Simulation summary

[Zr(C2H6O7P2)(H2O)6]²⁺(aq) (square antiprismatic, singlet, ligand bound by 2 phosphoryl O, protonated at alcohol O and phosphoryl O ×2; ligand, in any protonation state: 1-hydroxyethane-1,1-diphosphonate) was studied in B3LYP-D4/C-PCM with no outer waters, where its shortest bond length from Zr to the ligand's phosphoryl O equals 2.065 Å, its longest bond length from Zr to the ligand's phosphoryl O equals 2.110 Å, its shortest bond length from Zr to water equals 2.252 Å and its longest bond length from Zr to water equals 2.287 Å.